Simulation summary

Q: What does r²SCAN-L give for the neutral $\mathrm{V_{Zr}}$ defect (13-fold site) in Sc$_{3}$ZrO (Cm) (30-atom cell)?
A: The density of electronic states g(E) within roughly 0.4 eV on either side of the Fermi level is 1.083 states/eV per atom.